First-principles data

With DFT (r2SCAN), we obtain for rhombohedral Ra2KIO6 [R-3] an energy to give off O2 of 2.71 eV per molecule and a mass that the first step gives off as O2 of 9.0 %.